compound & case & theory & remark & mean I-p state energy in the valence band, E − E_VBM [eV] & bottom of the I p level in the valence band (above the valence band edge) [eV] & maximum energy of the I p level in the valence band, relative to the valence band maximum [eV] & percentage filling of the I-p level within the valence band [%] & share on I of the I p level in the valence band [%] \\
\hline
iodine-doped R3m InGaZnO4 with a dopant concentration of 1.4×10²¹ cm⁻³ (2.78% of the oxygen sites) & crystal with Ga and Zn in separate layers, periodic array of neutral dopants, site beside 1 Ga and 3 Zn, at the undoped r2SCAN lattice, no spin-orbit coupling & TASK on r²SCAN geometries & not checked against measurements & -0.13 & -0.20 & -0.07 & 100 & 28 \\